DFT results

Formula & Symmetry & System & Method & Remark & Result \\
\hline
IrPd₃ & I4/mmm & neutral vacant iridium site (Va_Ir), supercell of 32 atoms, under iridium-rich conditions & PET-OMAD-S (machine-learned potential) & - & formation energy 0.7 eV \\
Ba₃AsPO₂Se₆ & P3m1 & - & hybrid DFT (HSE06) & - & heat of formation -1.5 eV per atom \\
tetragonal SrHfO₃ & I4/mcm & cobalt substituting for hafnium (Co_Hf), 1 of 6 replaced & PBEsol+SOC & - & M_tot per cell 1 Bohr magnetons; largest local spin magnetic moment μ_spin 0.743 Bohr magnetons; largest absolute orbital contribution to an atom's magnetic moment 0.234 Bohr magnetons \\
BaCaPt(100) & P4/nmm & film thickness 7.1 Å & DFT-PBEsol & - & workfunction 2.6 eV \\
Ca₂MnI₆ & R-3 & - & BEEF-vdW & doubtful & direction-averaged hole mass mh (harmonic mean) 3.061 m₀ \\
FeNiGe4 & Cmmm & - & hybrid DFT (HSE06) & - & calculated VBM–CBM gap 0.0 eV \\
InAl₂C & C2/m & - & hybrid DFT (HSE06) & - & density of states within about 0.4 eV of the Fermi energy 0.110 states/eV per atom \\
Al₂B₄SbAs₅ & Cm & - & PET-OMAD-S (machine-learned potential) & - & V/N 17 Å3/atom \\
NiSnBi & - & (11-20) film, about 8 Å thick (on the ordered crystal's own axes), with Pb for the outermost Sn & DFT (r2SCAN) & - & workfunction 4.2 eV \\
Li₂MgMnF₆ & R3 & neutral vacant magnesium site (Va_Mg), 40-atom host supercell & DFT-PBEsol & - & M_tot per cell 18 Bohr magnetons; largest local spin magnetic moment μ_spin 4.296 Bohr magnetons \\
Mo₂V₂S₃Se₅ & P3m1 & bismuth substituting for vanadium (Bi_V) (next to 6 Se), 1 of 6 replaced & rev-vdW-DF2 & - & substitution energy 4.0 eV \\
ScNiCu(110) & I4mm & film thickness 6.8 Å & DFT-PBEsol & - & surface energy σ 1.4 J/m2 \\
ScGeTe(100) & P4/nmm & film thickness 17.2 Å & DFT-PBEsol & - & surface energy σ 1.1 J/m2 \\
FeNi₃P₂ & C2/c & - & DFT-PBEsol & - & density of states within about 0.4 eV of the Fermi energy 0.473 states/eV per atom \\
TaNbNi(110) & Fmmm & film thickness 6.3 Å & DFT-PBEsol & - & density of states within about 0.2 eV of the Fermi energy 1.132 states/eV per atom \\
FePd5Cu6 & Immm & (001) surface, 11.5 Å film & PBEsol+DMFT & - & largest long-lived d-shell local moment in the paramagnetic state 2.772 Bohr magnetons; instantaneous d-shell moment (maximum over sites) 2.881 Bohr magnetons \\
Pd₄Ag(10-11) & R-3m & film thickness 7.1 Å & hybrid DFT (HSE06) & - & calculated VBM–CBM gap 0.0 eV \\
Nb₅W₃(110) & P4/mmm & film thickness 6.8 Å & DFT (r2SCAN) & - & workfunction 4.7 eV \\
CuZn3Ga & Cmcm & (010) surface, 11.5 Å film & DFT (r2SCAN) & - & workfunction 4.1 eV \\
MgS₂C₂O₆F₆ & R-3 & two-dimensional (2D) nanosheet, 1 ML & rVV10 & - & electron affinity 1.6 eV \\
Zr₂Ga(10-10) & P6₃/mmc & film thickness 16.7 Å & DFT (r2SCAN) & - & workfunction 3.7 eV \\
La₂Pd₃AuP₄ & P-4m2 & neutral phosphorus on the gold site (P_Au), 40-atom host supercell & vdW-DF2 & - & density of states within about 0.4 eV of the Fermi energy 0.367 states/eV per atom \\
In₃SnBi(001) & C2/m & film thickness 10.6 Å & HSE12s+SOC & - & calculated VBM–CBM gap 0.0 eV \\
Sr₅TaSb₃O₁₅ & P3m1 & - & r2SCAN0 & - & calculated VBM–CBM gap 4.0 eV \\
Pb₆S₅(110) & C2/m & film thickness 17.6 Å & N12 & doubtful: it includes the strain energy of another functional's geometry & surface energy σ 0.2 J/m2 \\
W2IrRh & - & (110) film, about 8 Å thick & DFT-PBEsol & - & workfunction 4.8 eV \\
Ag₂SiAs₂(110) & I-42d & film thickness 7.2 Å & DFT (r2SCAN) & - & surface energy σ 0.5 J/m2 \\
KNbO₃ & P4mm & - & hybrid DFT (HSE06) & - & calculated widest band gap in the vicinity of the Fermi level 2.956 eV; calculated gap between the highest occupied and lowest unoccupied levels 2.956 eV \\
ordered Zr₃In₀.₇₅Ga₀.₂₅ & P4/mmm & neutral vacant indium site (Va_In) (site 2 of 2), supercell size: 32 atoms, reference: pure elements & DFT (r2SCAN) & - & formation energy 3.9 eV \\
ScNi₂P₂ & P-3m1 & neutral phosphorus self-interstitial (Pᵢ), supercell size: 30 atoms, reference: pure elements & DFT-PBEsol & - & formation energy 1.3 eV \\
HfTa2Si2 & P4/mbm & neutral Si vacancy, 40-atom cell & hybrid DFT (HSE06) & - & density of states within about 0.4 eV of the Fermi energy 0.238 states/eV per atom \\
NbMn₄P₂(001) & P4₂/mnm & film thickness 7.2 Å & hybrid DFT (HSE06) & - & calculated VBM–CBM gap 0.0 eV \\